Calculated properties

Q: What does PBEsol give for HfO2: monoclinic HfO2 with 1 Si and 2 H added, and 1 Hf and 1 O removed, in charge state −2, structure 786433?
A: The energy change from the start is -0.80 eV.

Task: estimate the DFT (r2SCAN) result for LaRhGe (lanthanum rhodium germanide) [#129].
Answer: magnetic moment per atom 0.0 μ_B/atom